Formula	Space group	System	Theory	Remark	Result
corundum (alumina)	-	aluminum-site yttrium adjacent to aluminum-site yttrium, charge 0	r2SCAN	such values missed their lab check	initial-state O 1s binding-energy shift from the perfect crystal (one atom 1.2 Å from the defect's centre) -0.53 eV; initial-state O 1s binding-energy shift from the perfect crystal (one atom 1.9 Å from the defect's centre) 0.02 eV; initial-state O 1s binding-energy shift from the perfect crystal (one atom 2.1 Å from the defect's centre) -0.10 eV; initial-state O 1s binding-energy shift from the perfect crystal (one atom 2.6 Å from the defect's centre) -0.29 eV; initial-state O 1s binding-energy shift from the perfect crystal (one atom 2.9 Å from the defect's centre, the lower in value of 2 sorts there) -0.43 eV; initial-state O 1s binding-energy shift from the perfect crystal (mean over 2 atoms 2.9 Å from the defect's centre, the higher in value of 2 sorts there) -0.33 eV
hafnon (hafnium silicate)	-	oxygen-site nitrogen adjacent to hydrogen at an interstitial site, charge +2	r2SCAN	such values missed their lab check	initial-state O 1s binding-energy shift from the perfect crystal (one atom 4.0 Å from the defect's centre) 0.90 eV; initial-state O 1s binding-energy shift from the perfect crystal (one atom 4.1 Å from the defect's centre) 0.83 eV
baddeleyite-type hafnium oxide	-	oxygen-site sulfur adjacent to hafnium-site strontium, charge +2, on the O site with 3 Hf at 2.04 to 2.14 Å	r2SCAN	such values missed their lab check	initial-state O 1s binding-energy shift from the perfect crystal (one atom 1.6 Å from the defect's centre) 2.41 eV; initial-state O 1s binding-energy shift from the perfect crystal (one atom 1.7 Å from the defect's centre) 2.28 eV; initial-state O 1s binding-energy shift from the perfect crystal (mean over 2 atoms 3.1 Å from the defect's centre, the lower in value of 2 sorts there) -0.04 eV; initial-state O 1s binding-energy shift from the perfect crystal (one atom 3.1 Å from the defect's centre, the higher in value of 2 sorts there) 0.77 eV; initial-state O 1s binding-energy shift from the perfect crystal (one atom 3.2 Å from the defect's centre) 0.77 eV; initial-state O 1s binding-energy shift from the perfect crystal (one atom 3.3 Å from the defect's centre) 1.14 eV
cubic yttrium oxide	Ia-3, #206	oxygen-site nitrogen adjacent to yttrium-site silicon, charge -2, on the Y site with 6 O at 2.25 to 2.33 Å	r2SCAN	such values missed their lab check	initial-state O 1s binding-energy shift from the perfect crystal (one atom 2.0 Å from the defect's centre) 0.14 eV; initial-state O 1s binding-energy shift from the perfect crystal (one atom 2.1 Å from the defect's centre) 0.13 eV; initial-state O 1s binding-energy shift from the perfect crystal (one atom 3.0 Å from the defect's centre) -1.15 eV; initial-state O 1s binding-energy shift from the perfect crystal (one atom 3.3 Å from the defect's centre) -1.30 eV; initial-state O 1s binding-energy shift from the perfect crystal (one atom 3.6 Å from the defect's centre) -1.02 eV; initial-state O 1s binding-energy shift from the perfect crystal (one atom 3.8 Å from the defect's centre) -0.51 eV
HfZrO4	Pc	Al on Zr's site next to Ta on Hf's site, polar orthorhombic phase, Hf and Zr in alternate (001) planes, charge 0	r2SCAN	such values missed their lab check	initial-state O 1s binding-energy shift from the perfect crystal (one atom 2.8 Å from the defect's centre) 0.04 eV; initial-state O 1s binding-energy shift from the perfect crystal (one atom 3.2 Å from the defect's centre) -0.01 eV; initial-state O 1s binding-energy shift from the perfect crystal (one atom 3.3 Å from the defect's centre) -0.23 eV; initial-state O 1s binding-energy shift from the perfect crystal (one atom 3.7 Å from the defect's centre) -0.21 eV; initial-state O 1s binding-energy shift from the perfect crystal (one atom 3.9 Å from the defect's centre, the lower in value of 2 sorts there) -0.15 eV; initial-state O 1s binding-energy shift from the perfect crystal (one atom 3.9 Å from the defect's centre, the higher in value of 2 sorts there) 0.34 eV
monoclinic ZrO2	P21/c	Cr on Zr's site, charge +2	r2SCAN	such values missed their lab check; metastable, as the same atoms form a lower defect; the ground state's spin is unsure	initial-state O 1s binding-energy shift from the perfect crystal (one atom 1.7 Å from the defect's centre, the 3rd highest in value of 3 sorts there) 1.78 eV; initial-state O 1s binding-energy shift from the perfect crystal (one atom 1.7 Å from the defect's centre, the 2nd highest in value of 3 sorts there) 2.10 eV; initial-state O 1s binding-energy shift from the perfect crystal (one atom 1.7 Å from the defect's centre, the highest in value of 3 sorts there) 2.60 eV; initial-state O 1s binding-energy shift from the perfect crystal (one atom 1.9 Å from the defect's centre) 1.08 eV; initial-state O 1s binding-energy shift from the perfect crystal (one atom 2.0 Å from the defect's centre) 0.79 eV; initial-state O 1s binding-energy shift from the perfect crystal (one atom 2.3 Å from the defect's centre) 0.15 eV
rhombohedral LaAlO3	R-3c	Ca on La's site next to Mg on Al's site, charge 0	r2SCAN	such values missed their lab check	initial-state O 1s binding-energy shift from the perfect crystal (one atom 4.1 Å from the defect's centre, the higher in value of 2 sorts there) 0.10 eV; initial-state O 1s binding-energy shift from the perfect crystal (one atom 4.3 Å from the defect's centre) 0.29 eV; initial-state O 1s binding-energy shift from the perfect crystal (one atom 5.0 Å from the defect's centre) 0.35 eV
ZrSiO4	I41/amd	Y on Zr's site, charge -1	r2SCAN	such values missed their lab check	initial-state O 1s binding-energy shift from the perfect crystal (mean over 4 atoms 2.2 Å from the defect's centre) -0.72 eV; initial-state O 1s binding-energy shift from the perfect crystal (mean over 4 atoms 2.4 Å from the defect's centre) -0.61 eV